| compound | symmetry | method | remark | result |
|---|---|---|---|---|
| rock-salt CrN | Fm-3m | LDA | not the ground state | orbital moment of the most magnetic element -0.041 Bohr magnetons |
| Sc₅HfN₆ | C2/m, no. 12 | HISS | - | density of electronic states g(E) within roughly 0.4 eV on either side of the Fermi level 0.104 states/eV per atom |